We ran r2SCAN on AlCoIrZr in F-43m, No. 216 ((001)-plane biaxial strain: -1.2%) and found that its lowest optical phonon at the zone centre (negative if imaginary) is 165.1 cm⁻¹. We ran PET-OMat-S (machine-learned potential) on RhZrTa4 in P4/mmm, No. 123 and found that its lowest optical phonon at the zone centre (negative if imaginary) is 61.52 cm⁻¹. We ran rev-vdW-DF2 on WSSe in R3m, No. 160 ((0001)-plane biaxial strain: +1.5%) and found that its lowest optical phonon at the zone centre (negative if imaginary) is 197.4 cm⁻¹. We ran PET-OMat-S (machine-learned potential) on Zn5CdS4Se2 in P3m1, No. 156 and found that its lowest optical phonon at the zone centre (negative if imaginary) is 32.32 cm⁻¹, its mean lattice thermal conductivity at 300 K is 7.276 W/(m K), its lattice thermal conductivity across the c axis at 300 K is 7.681 W/(m K), its lattice thermal conductivity along the c axis at 300 K is 6.467 W/(m K) and its mean lattice thermal conductivity at 300 K with a single isotope of each element is 7.517 W/(m K). When InNiPt2 in P4/mmm, No. 123 is calculated with r2SCAN, the lowest optical phonon at the zone centre (negative if imaginary) is 94.10 cm⁻¹. When Zr3NiCu2Al3 in P-62m is calculated with PBEsol, the lowest optical phonon at the zone centre (negative if imaginary) is 132.0 cm⁻¹, the resistivity from phonons at 300 K (in the basal plane) is 97.05 μΩ cm, the resistivity from phonons at 300 K (along c) is 37.97 μΩ cm, the electron-phonon coupling constant λ is 0.395 and the electrons' mean free path at 300 K is 4.500 nm. When ordered Cd0.25Zn0.75Se in P-4m2, No. 115 is calculated with r2SCAN, the lowest optical phonon at the zone centre (negative if imaginary) is 44.89 cm⁻¹, the mean lattice thermal conductivity at 300 K is 7.746 W/(m K), the lattice thermal conductivity across the c axis at 300 K is 8.550 W/(m K), the lattice thermal conductivity along the c axis at 300 K is 6.139 W/(m K) and the mean lattice thermal conductivity at 300 K with a single isotope of each element is 7.998 W/(m K). When W2VZr in P4/mmm, No. 123 is calculated with HSE12, the lowest optical phonon at the zone centre (negative if imaginary) is 66.29 cm⁻¹. When AlMn2Mo in Fm-3m, No. 225 ((001)-plane biaxial strain: -4.5%) is calculated with vdW-DF2, the lowest optical phonon at the zone centre (negative if imaginary) is 177.7 cm⁻¹. We ran PET-OMAD-S (machine-learned potential) on InAg2Zr in P4mm, No. 99 and found that its lowest optical phonon at the zone centre (negative if imaginary) is 87.70 cm⁻¹. We ran PBEsol on ordered Cs0.25Rb0.25Na0.5Br0.25Cl0.75 in Cm, No. 8 and found that its lowest optical phonon at the zone centre (negative if imaginary) is 49.47 cm⁻¹, its mean electronic relative permittivity is 2.564 and its long-wavelength refractive index (mean over directions) is 1.601. We ran r2SCAN on LaCo2Ga2B in P4/mmm (+3.38% shear strain between [100] and [001]) and found that its lowest optical phonon at the zone centre (negative if imaginary) is 108.2 cm⁻¹. When LuHTeSe in Pm is calculated with HSE06+D3, the lowest optical phonon at the zone centre (negative if imaginary) is 36.59 cm⁻¹. When AlNaSbH in P63mc, No. 186 (constrained to the NaAlAsH lattice) is calculated with PET-OMat-S (machine-learned potential), the lowest optical phonon at the zone centre (negative if imaginary) is 61.70 cm⁻¹. We ran r2SCAN on V3Ba2O9 in P21, No. 4 and found that its lowest optical phonon at the zone centre (negative if imaginary) is 46.61 cm⁻¹. We ran PBEsol on PtTa2 in I4/mmm, No. 139 and found that its lowest optical phonon at the zone centre (negative if imaginary) is 101.7 cm⁻¹.